NbW2CN2 (space group P-6m2, no. 187) by PBEsol -> electronic DOS in a window of about ±0.2 eV centered on the Fermi energy 0.295 states/eV per atom, GH 251.7 GPa, E_Hill 620.6 GPa, elastic stiffness constant C11 707.3 GPa, elastic stiffness constant C12 204.3 GPa, elastic stiffness constant C13 202.9 GPa
B1 zirconium mononitride, +1.5% biaxial strain in the (001) plane by r2SCAN -> electronic DOS in a window of about ±0.2 eV centered on the Fermi energy 0.334 states/eV per atom, mean magnitude of the group velocity on the Fermi surface 10.10 10⁵ m/s, strain energy 10.04 meV/atom, average of the two in-plane principal stresses (tension taken as positive) 8.525 GPa
lanthanum nitride (space group Fm-3m, no. 225), on the lattice of LaO by AM05 -> electronic DOS in a window of about ±0.2 eV centered on the Fermi energy 0.237 states/eV per atom, mean magnitude of the group velocity on the Fermi surface 4.094 10⁵ m/s, GH 73.21 GPa, E_Hill 192.3 GPa, elastic stiffness constant C11 298.0 GPa, elastic stiffness constant C12 109.2 GPa
PVSe4 (space group P-6m2) by LDA -> electronic DOS in a window of about ±0.2 eV centered on the Fermi energy 0.473 states/eV per atom, spin polarization near the Fermi level -11.34 %, largest atomic spin magnetic moment 0.748 Bohr magnetons
fluorite-type CoSi2 (space group Fm-3m), +2% biaxial strain in the (001) plane by PBE -> electronic DOS in a window of about ±0.2 eV centered on the Fermi energy 0.350 states/eV per atom, mean magnitude of the group velocity on the Fermi surface 7.291 10⁵ m/s
PdCd3 (space group Pm-3m, no. 221) by r2SCAN+rVV10 -> electronic DOS in a window of about ±0.2 eV centered on the Fermi energy 0.290 states/eV per atom
vanadium mononitride (space group P6_3/mmc, no. 194), -3% biaxial strain in the (0001) plane by rSCAN -> electronic DOS in a window of about ±0.2 eV centered on the Fermi energy 0.329 states/eV per atom, mean magnitude of the group velocity on the Fermi surface 3.317 10⁵ m/s
ZrP (space group Fm-3m), at 7.5 GPa by optB88-vdW -> electronic DOS in a window of about ±0.2 eV centered on the Fermi energy 0.443 states/eV per atom, mean magnitude of the group velocity on the Fermi surface 8.118 10⁵ m/s
Al3B5C (space group Amm2, no. 38), -3% biaxial strain in the (001) plane by LDA -> electronic DOS in a window of about ±0.2 eV centered on the Fermi energy 0.163 states/eV per atom
PdNi3GeSi3 (space group Pm) by r2SCAN -> electronic DOS in a window of about ±0.2 eV centered on the Fermi energy 0.287 states/eV per atom
Pd6InBBi (space group P-6, no. 174), on the lattice of Pd6AlBBi by PBEsol -> electronic DOS in a window of about ±0.2 eV centered on the Fermi energy 0.322 states/eV per atom
hexagonal close-packed platinum by PBEsol -> electronic DOS in a window of about ±0.2 eV centered on the Fermi energy 1.875 states/eV per atom, mean magnitude of the group velocity on the Fermi surface 3.774 10⁵ m/s
Nb2O3Se (space group P3m1, no. 156), +3% biaxial strain in the (0001) plane, other dimensions held by LDA -> electronic DOS in a window of about ±0.2 eV centered on the Fermi energy 0.986 states/eV per atom
WReO6 (space group P4/mmm) by PBE -> electronic DOS in a window of about ±0.2 eV centered on the Fermi energy 0.169 states/eV per atom
Fe2RuPd2Ni3 (space group Pmm2, no. 25), +1.5% biaxial strain in the (010) plane, other dimensions held by PW91 -> electronic DOS in a window of about ±0.2 eV centered on the Fermi energy 0.930 states/eV per atom, spin polarization near the Fermi level -23.77 %, largest atomic spin magnetic moment 3.132 Bohr magnetons
γ-titanium monohydride (space group P4_2/mmc, no. 131), at 2.5 GPa by LDA -> electronic DOS in a window of about ±0.2 eV centered on the Fermi energy 0.582 states/eV per atom, mean magnitude of the group velocity on the Fermi surface 2.571 10⁵ m/s